Simulation summary

With PBE, we obtain for a neutral N interstitial in Ge3N4 in P31c (28-atom cell) a cell spin magnetic moment of 1 Bohr magnetons and a maximum site-projected spin moment of 0.318 Bohr magnetons.

Calculations on a (001) slab of VO$_{2}$(B) in No. 12 (6.2 Å film) with PBE yield an average nearest-neighbor distance ⟨d$_{NN}$⟩ of 1.822 Å, a geometric slab thickness excluding atomic radii of 4.248 Å and a minimum interatomic distance of 1.751 Å.